Computed values

[DFT (r2SCAN)] La-Ni-Bi compound La5NiBi3 (P-62m, #189): bulk modulus = 53 GPa
[DFT (r2SCAN)] Ba2SrTi2O7 (I4/mmm): average volume per atom = 14 Å³/atom
[DFT (r2SCAN)] SnHf15O10N14 (P1, #1): enthalpy of formation = -2.5 eV/atom
[DFT (r2SCAN)] L12 FePd3 (Pm-3m): density ρ = 10.81 g/cc, energy relative to competing phases = 2 meV atom⁻¹, cohesive energy (E_coh) = 4.39 eV/atom, N(E_F) = 0.46 per eV per atom
[DFT (r2SCAN)] Y-Rh compound YRh2 (P6_3/mmc, #194), (10-10) face: work function φ = 3.0 eV
[DFT (r2SCAN)] HoCuIn (P-62m): enthalpy of formation = -0.5 eV/atom
[DFT (r2SCAN)] zirconium copper arsenide Zr2Cu2As3 (P6_3/mmc, #194): average volume per atom = 18 Å³/atom
[DD-r2SCANH] C2O7S (P2_1, #4): calculated E_gap = 9.7 eV